[LDA] cubic Ru3NiSi8 in Pm-3m: volumetric mass density = 5.741 g/cc, average nearest-neighbor distance ⟨dNN⟩ = 2.328 Å, length of lattice vector a = 5.536 Å, mean Ru-site bond distance (CN = 8) = 2.434 Å
[PBE] cubic Hg2Pt2O7 in Fd-3m, uniaxial strain ε = -1% along [001]: volumetric mass density = 10.92 g/cc, average nearest-neighbor distance ⟨dNN⟩ = 2.059 Å, minimum distance from Pt to its nearest neighbors = 1.991 Å, first-shell Pt bond distance (max.) = 1.999 Å, average strain perpendicular to the loading direction = 0.324 %
[PBEsol] Fe13Si3 in Pm-3m: volumetric mass density = 7.896 g/cc, average nearest-neighbor distance ⟨dNN⟩ = 2.399 Å, length of lattice vector a = 5.544 Å, mean Si-site bond distance (CN = 8) = 2.399 Å
[r2SCAN] rhombohedral Sn2Te3Se in R-3m: volumetric mass density = 5.979 g/cc, average nearest-neighbor distance ⟨dNN⟩ = 2.874 Å, length of lattice vector a = 8.077 Å, lattice parameter c = 20.62 Å, mean Te-site bond distance (CN = 3) = 2.955 Å